{"formula": "Pt", "sg": "R-3m", "xc": "rev-vdW-DF2", "density of states within about 0.2 eV of the Fermi level [states/eV per atom]": 1.902, "mean Fermi velocity [10⁵ m/s]": 3.404, "energy relative to the fcc structure [meV/atom]": 39.76}
{"formula": "Sc₄As₂SbSe", "sg": "P2/m", "case": "+2.4% (001) biaxial strain", "xc": "PBEsol", "density of states within about 0.2 eV of the Fermi level [states/eV per atom]": 0.302, "energy relative to the unstrained cell [meV/atom]": 10.39, "mean in-plane stress, positive in tension [GPa]": 3.313}
{"formula": "UCoP₂", "sg": "P4/nmm", "case": "+1% uniaxial strain parallel to [001]", "xc": "LDA+SOC", "density of states within about 0.2 eV of the Fermi level [states/eV per atom]": 1.834, "largest spin moment on one atom [μB]": 0.830, "largest orbital moment on one atom, in size [μB]": 1.122}
{"formula": "W₄CuAgGa₂", "sg": "Pm", "case": "-1.5% (001) biaxial strain", "xc": "PBEsol", "density of states within about 0.2 eV of the Fermi level [states/eV per atom]": 0.429, "energy relative to the unstrained cell [meV/atom]": 8.560, "mean in-plane stress, positive in tension [GPa]": -6.267}
{"formula": "TiRh", "sg": "P4/mmm", "case": "+1% biaxial strain in the (001) plane", "xc": "r2SCAN-L", "density of states within about 0.2 eV of the Fermi level [states/eV per atom]": 1.321, "mean Fermi velocity [10⁵ m/s]": 3.377, "mean in-plane stress, positive in tension [GPa]": 1.515}
{"formula": "In2Te3", "sg": "Fdd2", "case": "on the lattice of Sb2Te3", "xc": "PBEsol", "density of states within about 0.2 eV of the Fermi level [states/eV per atom]": 0.291}
{"formula": "YRuAu", "sg": "Imma", "xc": "HLE17", "density of states within about 0.2 eV of the Fermi level [states/eV per atom]": 0.910}
{"formula": "Nb₂Fe₇", "sg": "C2/m", "case": "at the lattice parameters of Hf₂Fe₇", "xc": "PBEsol", "density of states within about 0.2 eV of the Fermi level [states/eV per atom]": 1.153, "spin polarisation near the Fermi level [%]": -30.68, "largest spin moment on one atom [μB]": 2.116}
{"formula": "Ru₃In₂B₂", "sg": "Cmmm", "xc": "HSE06", "density of states within about 0.2 eV of the Fermi level [states/eV per atom]": 0.377}
{"formula": "PdAu₅Ag₄", "sg": "Cmmm", "xc": "r2SCAN+rVV10", "density of states within about 0.2 eV of the Fermi level [states/eV per atom]": 0.248}
{"formula": "MgTi₂C", "sg": "R3m", "xc": "HISS", "density of states within about 0.2 eV of the Fermi level [states/eV per atom]": 0.423, "mean Fermi velocity [10⁵ m/s]": 4.411}
{"formula": "Ni₅Au₃", "sg": "Cmmm", "xc": "HSE12s", "remark": "doubtful: the cell isn't fully relaxed", "density of states within about 0.2 eV of the Fermi level [states/eV per atom]": 0.250, "spin polarisation near the Fermi level [%]": -8.13, "largest spin moment on one atom [μB]": 1.040}
{"formula": "Zr2PbP", "sg": "P63/mmc", "xc": "PBEsol", "remark": "doubtful: the average over energy may be far from the value at the Fermi level itself, and can even change the other way", "density of states within about 0.2 eV of the Fermi level [states/eV per atom]": 0.686}
{"formula": "L10 MnRh", "sg": "P4/mmm", "case": "at the lattice parameters of VRh", "expt.": "unstrained MnRh (tetragonal CuAu (L1_0) type, P4/mmm): ordered moment 2.3 μB (for Mn, 77 K, neutron diffraction)", "xc": "optB88-vdW", "density of states within about 0.2 eV of the Fermi level [states/eV per atom]": 1.462, "mean Fermi velocity [10⁵ m/s]": 3.489, "spin polarisation near the Fermi level [%]": 12.78, "largest spin moment on one atom [μB]": 2.861}
{"formula": "AgTlVF6", "sg": "F-43m", "case": "-4.5% biaxial strain in the (111) plane, other dimensions held", "xc": "r²SCAN", "remark": "doubtful: the run may have ended in a false, metastable or unconverged electronic or spin state", "density of states within about 0.2 eV of the Fermi level [states/eV per atom]": 0.911, "energy relative to the unstrained cell [meV/atom]": 28.21}
{"formula": "Ba₃TaO₆", "sg": "C2/m", "xc": "TM", "density of states within about 0.2 eV of the Fermi level [states/eV per atom]": 1.139}
{"formula": "GdO₂", "sg": "P4₂/mnm", "xc": "PBEsol+U", "density of states within about 0.2 eV of the Fermi level [states/eV per atom]": 0.887, "spin polarisation near the Fermi level [%]": 99.98, "largest spin moment on one atom [μB]": 6.822, "energy relative to the C2/m structure [meV/atom]": 464.1}
{"formula": "TaIr₂Co", "sg": "Ama2", "xc": "HSE06", "density of states within about 0.2 eV of the Fermi level [states/eV per atom]": 0.350, "shear modulus (Hill average) [GPa]": 181.8, "Young's modulus (Hill average) [GPa]": 461.2, "Poisson's ratio (Hill average)": 0.269, "longitudinal speed of sound in a polycrystal [km/s]": 5.527, "transverse speed of sound in a polycrystal [km/s]": 3.109}
{"formula": "Ti₆AlSnC₂", "sg": "Fm3̄m", "xc": "r²SCAN", "density of states within about 0.2 eV of the Fermi level [states/eV per atom]": 0.682}
{"formula": "Ca2Au2AsSb", "sg": "P3m1", "case": "+2% biaxial strain in the (0001) plane", "xc": "PBEsol", "density of states within about 0.2 eV of the Fermi level [states/eV per atom]": 0.071, "energy relative to the unstrained cell [meV/atom]": 8.414, "mean in-plane stress, positive in tension [GPa]": 2.799}
{"formula": "UMn₂Ge₂", "sg": "I4/mmm", "xc": "PBEsol+SOC", "remark": "doubtful: the average over energy may be far from the value at the Fermi level itself, and can even change the other way", "density of states within about 0.2 eV of the Fermi level [states/eV per atom]": 1.703}
{"formula": "BaGdS₂", "sg": "R3̄m", "case": "-2.4% (0001) biaxial strain", "xc": "PBEsol", "density of states within about 0.2 eV of the Fermi level [states/eV per atom]": 0.659, "mean Fermi velocity [10⁵ m/s]": 3.405, "spin polarisation near the Fermi level [%]": -51.61, "largest spin moment on one atom [μB]": 6.725, "energy relative to the unstrained cell [meV/atom]": 9.215, "mean in-plane stress, positive in tension [GPa]": -2.466}
{"formula": "VMo8", "sg": "I4/mmm", "xc": "HSE06", "density of states within about 0.2 eV of the Fermi level [states/eV per atom]": 0.415}
{"formula": "CoInPd₄", "sg": "Pm", "xc": "r²SCAN", "density of states within about 0.2 eV of the Fermi level [states/eV per atom]": 0.717, "spin polarisation near the Fermi level [%]": -38.96, "largest spin moment on one atom [μB]": 2.097}
{"formula": "Ba₃Sr₅Mg", "sg": "Imm2", "case": "+1.5% biaxial strain parallel to (010), zero out-of-plane strain", "xc": "r²SCAN", "density of states within about 0.2 eV of the Fermi level [states/eV per atom]": 1.083, "energy relative to the unstrained cell [meV/atom]": 1.745, "mean in-plane stress, positive in tension [GPa]": 0.369}
{"formula": "Hf₂FeSi", "sg": "Cmcm", "xc": "r²SCAN", "density of states within about 0.2 eV of the Fermi level [states/eV per atom]": 0.451, "spin polarisation near the Fermi level [%]": 6.47, "largest spin moment on one atom [μB]": 1.412}
{"formula": "TaSn", "sg": "I4/mmm", "xc": "PBEsol", "density of states within about 0.2 eV of the Fermi level [states/eV per atom]": 0.759, "mean Fermi velocity [10⁵ m/s]": 4.054}
{"formula": "θ-Al₂Cu", "case": "+1.2% (100) biaxial strain", "xc": "r²SCAN", "density of states within about 0.2 eV of the Fermi level [states/eV per atom]": 0.323, "energy relative to the unstrained cell [meV/atom]": 2.477, "mean in-plane stress, positive in tension [GPa]": 2.370}
{"formula": "Hf₄AuGeC₂", "sg": "P6̄m2", "xc": "rev-vdW-DF2", "density of states within about 0.2 eV of the Fermi level [states/eV per atom]": 0.448}
{"formula": "Ta2WMo5", "sg": "I4/mmm", "xc": "WC", "density of states within about 0.2 eV of the Fermi level [states/eV per atom]": 0.502}
{"formula": "Hf₂FeIr₃", "sg": "Cmmm", "xc": "PBEsol+SOC", "density of states within about 0.2 eV of the Fermi level [states/eV per atom]": 0.810, "largest spin moment on one atom [μB]": 2.042, "largest orbital moment on one atom, in size [μB]": 0.079}
{"formula": "Sr2ZrTaO6", "sg": "Fm-3m", "case": "-1% uniaxial strain along [110]", "xc": "r²SCAN", "density of states within about 0.2 eV of the Fermi level [states/eV per atom]": 0.196, "energy relative to the unstrained cell [meV/atom]": 0.812, "uniaxial stress, positive in tension [GPa]": -1.897}